First-principles data

GGA-PBEsol run on PdFeB2 [Pmc2_1] finished: ρ = 8.556 g/cm3, average nearest-neighbour interatomic distance = 1.965 Å, length of lattice vector a = 3.067 Å, unit-cell edge length b = 4.285 Å, c-axis length = 5.430 Å, average Pd-site bond length (7 nearest neighbors) = 2.277 Å
PET-MAD-S 1.6 (machine-learned potential) run on Mo3W3B2P2 [Amm2] finished: volume per atom = 12.8 A^3/atom
PBE+D3(BJ) run on alpha-quartz silica [P3_121], +0.75% biaxial strain in the (0001) plane finished: computed energy band gap = 6.82 eV; vs experiment: unstrained SiO2 (quartz, P3121): band gap 9.0 eV (approximate)
PET-OMat-S (machine-learned potential) run on HfZrSi2O8 [I-4m2], -4.5% biaxial strain in the (110) plane, other dimensions held finished: strain energy = 78.47 meV atom⁻¹, mean in-plane normal stress in the tension-positive convention = -27.67 GPa
LDA run on Cd2TeS [Cm] finished: computed energy band gap = 0.64 eV
GGA-PBEsol run on Ti2ZrN3 [P-3m1], at 5 GPa (remark: without LO-TO splitting) finished: maximum zone-center phonon frequency (no LO-TO splitting) = 607 1/cm
EAM (force field) run on AgPt3 [Pm-3m] finished: polycrystalline longitudinal sound velocity = 4.245 km/s, S-wave velocity of the polycrystalline material = 1.843 km/s, Debye temperature ΘD from the average sound velocity = 251.0 K
LDA run on Mo3W3Ta [Cm], +0.5% biaxial strain in the (001) plane finished: N(E) within ~0.2 eV of EF = 0.458 states/eV per atom
rVV10 run on GeSi2C3 [P3m1] (remark: doubtful: it includes the strain energy of another functional's geometry) finished: ΔEf = 0.01 eV per atom
rVV10 run on W3NbSe8 [P-6m2] (remark: without LO-TO splitting) finished: maximum zone-center phonon frequency (no LO-TO splitting) = 302 1/cm
PET-MAD-S 1.6 (machine-learned potential) run on GaAlBP3 [P3m1] (remark: without LO-TO splitting) finished: maximum zone-center phonon frequency (no LO-TO splitting) = 707 1/cm
GGA-PBEsol run on VNiN2Br2 [P-6m2] finished: net spin moment = 0.39 Bohr magnetons per atom